a-In–Ga–Zn–O with cation ratio In:Ga:Zn = 1:3:2, Zn atom (bonded to 5 O at 1.95 to 2.26 Å), pristine, quenched model 3 by r2SCAN with semicore states (remark: such values missed their lab check; a learned potential made the glass) -> ⁶⁷Zn C_Q 19.0 MHz
a-In–Ga–Zn–O with cation ratio In:Ga:Zn = 5:1:3, Zn atom (bonded to 4 O; 3.24 Å from the defect) at an O vacancy holding two H (charge 0; as two H on metals; the missing O was bonded to 2 In and 1 Zn; nearest metals In at 2.1 Å, In at 2.1 Å, Zn at 2.2 Å, In at 3.2 Å and Zn at 3.2 Å) by LAK on r2SCAN geometries (remark: such values missed their lab check; a learned potential made the glass) -> ⁶⁷Zn C_Q -20.0 MHz
a-In–Ga–Zn–O with cation ratio In:Ga:Zn = 1:1:2, Zn atom (bonded to 4 O; 3.97 Å from the defect) at an O vacancy (charge +2; the missing O was bonded to 2 In and 2 Zn; nearest metals Zn at 2.1 Å, In at 2.1 Å, In at 2.5 Å, Zn at 2.7 Å and Zn at 3.3 Å) by HSE06 on r2SCAN geometries (remark: such values missed their lab check; a learned potential made the glass) -> ⁶⁷Zn C_Q -19.5 MHz
amorphous In-Zn oxide (In:Zn = 1:3), Zn atom (bonded to 4 O; 3.49 Å from the defect) at interstitial H (charge -1; as a hydroxyl; nearest metals In at 2.4 Å, Zn at 2.5 Å, Zn at 2.6 Å, Zn at 2.8 Å and Zn at 2.9 Å) by LAK on r2SCAN geometries (remark: such values missed their lab check; a learned potential made the glass; it may ionize in a larger cell; metals trap two of the electrons, and in HSE06 such forms are almost never as stable as charge +1; includes a lasting rearrangement of the glass) -> ⁶⁷Zn C_Q 19.0 MHz
amorphous InZnO_x (In/Zn = 1/5), Zn atom (bonded to 4 O; 3.47 Å from the defect) at interstitial H (charge +1; as a hydroxyl; nearest metals Zn at 2.4 Å, Zn at 2.4 Å, Zn at 2.4 Å, Zn at 2.5 Å and Zn at 2.5 Å) by HSE06 on r2SCAN geometries (remark: such values missed their lab check; a learned potential made the glass) -> ⁶⁷Zn C_Q -17.7 MHz
InGaZnO$_4$ in a low-density amorphous state at 5.53 g/cm³, Zn atom (bonded to 5 O at 1.99 to 2.37 Å), pristine, quenched model 8 by HSE06 on r2SCAN geometries (remark: such values missed their lab check; a learned potential made the glass; the sign means little, as η is near 1) -> ⁶⁷Zn C_Q -15.2 MHz
a-In–Ga–Zn–O with cation ratio In:Ga:Zn = 1:1:4, Zn atom (bonded to 4 O; 2.57 Å from the defect) at an O vacancy (charge +2; the missing O was bonded to 1 In and 3 Zn; nearest metals Zn at 2.0 Å, Zn at 2.3 Å, In at 2.4 Å, Zn at 2.6 Å and Zn at 3.3 Å) by DFT (r2SCAN) (remark: such values missed their lab check; a learned potential made the glass) -> ⁶⁷Zn C_Q 20.3 MHz, electric-field-gradient (EFG) asymmetry η 0.42
amorphous In-Ga-Zn oxide (In:Ga:Zn = 4:2:3), Zn atom (bonded to 4 O at 1.89 to 2.14 Å), defect-free, quenched sample 1 by DFT (r2SCAN) (remark: such values missed their lab check; a learned potential made the glass) -> ⁶⁷Zn C_Q 30.0 MHz, electric-field-gradient (EFG) asymmetry η 0.65
amorphous GaZnO_x (Ga/Zn = 1/5), Zn atom (bonded to 4 O; 3.69 Å from the defect) at interstitial H (charge -1; as a hydroxyl; nearest metals Zn at 2.5 Å, Zn at 2.6 Å, Zn at 2.7 Å, Zn at 3.0 Å and Zn at 3.0 Å) by DFT (r2SCAN) (remark: such values missed their lab check; a learned potential made the glass; it may ionize in a larger cell; metals trap two of the electrons, and in HSE06 such forms are almost never as stable as charge +1) -> ⁶⁷Zn C_Q -20.6 MHz, electric-field-gradient (EFG) asymmetry η 0.54
amorphous InZnO_x (In/Zn = 1/1), Zn atom (bonded to 4 O; 2.66 Å from the defect) at interstitial H (charge -1; as a hydroxyl; nearest metals Zn at 2.7 Å, In at 2.7 Å, In at 2.8 Å, Zn at 2.8 Å and In at 3.0 Å) by DFT (r2SCAN) (remark: such values missed their lab check; a learned potential made the glass; it may ionize in a larger cell; metals trap two of the electrons, and in HSE06 such forms are almost never as stable as charge +1; includes a lasting rearrangement of the glass; the sign means little, as η is near 1) -> ⁶⁷Zn C_Q 26.1 MHz, electric-field-gradient (EFG) asymmetry η 0.91
amorphous Ga-Zn oxide (Ga:Zn = 1:2), Zn atom (bonded to 4 O; 2.69 Å from the defect) at interstitial H (charge +1; as a hydroxyl; nearest metals Zn at 2.5 Å, Zn at 2.7 Å, Zn at 2.8 Å, Ga at 2.8 Å and Ga at 3.1 Å) by LAK on r2SCAN geometries (remark: such values missed their lab check; a learned potential made the glass; includes a lasting rearrangement of the glass) -> ⁶⁷Zn C_Q 15.2 MHz
a-In–Ga–Zn–O with cation ratio In:Ga:Zn = 5:1:6, Zn atom (bonded to 4 O; 3.93 Å from the defect) at an O vacancy (charge 0; the missing O was bonded to 1 In, 1 Ga and 2 Zn; nearest metals Ga at 1.5 Å, In at 2.0 Å, Zn at 2.1 Å, Zn at 2.8 Å and Zn at 2.9 Å) by DFT (r2SCAN) (remark: such values missed their lab check; a learned potential made the glass) -> ⁶⁷Zn C_Q 22.3 MHz, electric-field-gradient (EFG) asymmetry η 0.03
a-In–Ga–Zn–O with cation ratio In:Ga:Zn = 1:3:6, Zn atom (bonded to 4 O; 3.34 Å from the defect) at an O vacancy (charge 0; the missing O was bonded to 2 In, 1 Ga and 1 Zn; nearest metals Zn at 1.8 Å, In at 1.8 Å, Ga at 2.3 Å, In at 2.6 Å and Zn at 3.3 Å) by HSE06 on r2SCAN geometries (remark: such values missed their lab check; a learned potential made the glass; it may ionize in a larger cell) -> ⁶⁷Zn C_Q 21.2 MHz
a-In–Ga–Zn–O with cation ratio In:Ga:Zn = 3:1:2, Zn atom (bonded to 4 O at 1.90 to 1.94 Å), pristine, quenched model 5 by r2SCAN with semicore states (remark: such values missed their lab check; a learned potential made the glass) -> ⁶⁷Zn C_Q 13.9 MHz
a-In–Ga–Zn–O with cation ratio In:Ga:Zn = 2:2:1, Zn atom (bonded to 4 O at 1.87 to 2.12 Å), pristine, quenched model 7 by r2SCAN with semicore states (remark: such values missed their lab check; a learned potential made the glass) -> ⁶⁷Zn C_Q 29.1 MHz
amorphous In-Ga-Zn oxide (In:Ga:Zn = 3:1:1), Zn atom (bonded to 4 O at 1.88 to 2.11 Å), defect-free, quenched sample 2 by r2SCAN with semicore states (remark: such values missed their lab check; a learned potential made the glass) -> ⁶⁷Zn C_Q 25.6 MHz
amorphous InZnO_x (In/Zn = 1/2), Zn atom (bonded to 4 O; 3.88 Å from the defect) at an O vacancy (charge +2; the missing O was bonded to 3 In and 2 Zn; nearest metals Zn at 2.2 Å, In at 2.4 Å, In at 2.4 Å, Zn at 2.4 Å and In at 2.6 Å) by HSE06 on r2SCAN geometries (remark: such values missed their lab check; a learned potential made the glass) -> ⁶⁷Zn C_Q 24.0 MHz
a-In–Ga–Zn–O with cation ratio In:Ga:Zn = 2:1:3, Zn atom (bonded to 4 O; 3.24 Å from the defect) at interstitial H (charge -1; as H on metal; nearest metals Ga at 1.7 Å, Zn at 2.0 Å, Zn at 2.4 Å, Zn at 2.8 Å and Zn at 3.2 Å) by DFT (r2SCAN) (remark: such values missed their lab check; a learned potential made the glass; usually not the lowest form at this charge) -> ⁶⁷Zn C_Q 22.2 MHz, electric-field-gradient (EFG) asymmetry η 0.73